Simulation summary

| formula | space group | case | method | r2SCAN molecular adsorption energy of H$_2$S [eV] |
|---|---|---|---|---|
| (111) YPt$_3$P surface | P4mm | - | r²SCAN | -0.76 |
| Pt2GaSi2 | P63/mmc | (10-10) surface | r²SCAN | -0.41 |
| orthorhombic NdPd₂Ge(101) | #62 | - | r²SCAN | -0.75 |
| (116) Pt$_7$SnSi$_2$ surface | I4/mmm | - | r²SCAN | -0.99 |